Computed values

Calculations on an O atom (bonded to 2 In, 1 Ga and 1 Zn; 2.93 Å from the defect) at interstitial H (charge -1; as H on metal; nearest metals Ga at 1.6 Å, Zn at 1.8 Å, Ga at 3.0 Å, Zn at 3.2 Å and Ga at 3.3 Å) in amorphous InGaZnO4 with a low mass density of 5.24 g cm⁻³ with r²SCAN (remark: such values missed their lab check; a learned potential made the glass; usually not the lowest form at this charge) yield a NQCC C_Q for ¹⁷O of -3.10 MHz and a η (EFG) of 0.71.